Task: estimate the r2SCAN+D3(BJ) result for germanium carbide (R-3m) (+3% strain along [1-100], no Poisson relaxation).
Answer: electron effective mass 0.30 m_e